- CaPtSn<sub>2</sub> [P2<sub>1</sub>/m]: r²SCAN states at Fermi level with spin-orbit coupling 0.38 per eV per atom
- K3Sr(PO4)2 [C2/m]: r²SCAN mean Bader basin volume (K) 19.5 Å³, mean Bader basin volume (Sr) 16.3 Å³, mean Bader basin volume (P) 2.8 Å³, mean Bader basin volume (O) 17.3 Å³
- Cs<sub>2</sub>CaV<sub>2</sub>O<sub>7</sub> [P2<sub>1</sub>/c]: r²SCAN mean Bader charge (Cs) 0.87 e, mean Bader charge (Ca) 1.66 e, mean Bader charge (V) 2.24 e, mean Bader charge (O) -1.12 e
- Ba<sub>2</sub>TaN<sub>3</sub> [Cmce]: HSE calculated band gap 2.88 eV